Computed values

According to harmonic transition-state theory on optB88-vdW//rev-vdW-DF2, CH3CH2OH* dissociation to CH3CH2O* + H* on Cl/Mo(110) with 8.9 Cl atoms/nm² (lateral cell area: 1.12 nm²) (remark: the same calculation in rev-vdW-DF2 missed its lab check on clean surfaces' barriers) has a log10 k_f(200 °C) in s⁻¹ of 3.4, a log10 k_f(300 °C) in s⁻¹ of 4.6, a log10 k_f(400 °C) in s⁻¹ of 5.5 and a log10 of the probability of reaction per impinging gas molecule at 300 °C, provided the layer does not block it of -8.1. According to harmonic transition-state theory on r2SCAN+rVV10//rev-vdW-DF2, the O2* → 2O* step on Rh(111) precovered with methylcyclopentadienyl (MeCp) at 1.9 per nm² (lateral cell area: 1.57 nm²) (remark: the same calculation in rev-vdW-DF2 missed its lab check on clean surfaces' barriers; the slab's lower magnetic state isn't used) has a log10 k_f(200 °C) in s⁻¹ of 11.8, a log10 k_f(300 °C) in s⁻¹ of 12.0, a log10 k_f(400 °C) in s⁻¹ of 12.2 and a base-10 logarithm of the per-site reverse rate constant in s⁻¹ at 300 °C and unit coverages of -10.7. At the harmonic transition-state theory on r2SCAN+rVV10//rev-vdW-DF2 level, the reaction RuO(dmbd)* → Ru(dmbd)* + O* on Ru(10-11) (dmbd: 2,3-dimethylbutadiene) (remark: the same calculation in rev-vdW-DF2 missed its lab check on barriers) shows a log10 k_f(200 °C) in s⁻¹ of 12.4, a log10 k_f(300 °C) in s⁻¹ of 12.5, a log10 k_f(400 °C) in s⁻¹ of 12.5 and a base-10 logarithm of the per-site reverse rate constant in s⁻¹ at 300 °C and unit coverages of 10.9. At the harmonic transition-state theory on rev-vdW-DF2 level, the reaction Ir(EtCp)(chd)* → Ir(EtCp)* + chd* on Ir(211) precovered with 7.7 CO per nm² (1.82 nm² cell, chd: 1,3-cyclohexadiene) (remark: this method missed its lab check on clean surfaces' barriers; an adsorbate's ring lies on the surface, and has nearly left its metal; the barrier may be far too high, as the path may not begin at the reactant's lowest pose; the saddle has no imaginary mode on a rigid slab; may be too fast, as any rise to the separated fragments isn't counted) shows a log10 k_f(200 °C) in s⁻¹ of -2.1, a log10 k_f(300 °C) in s⁻¹ of 0.8 and a log10 k_f(400 °C) in s⁻¹ of 2.9.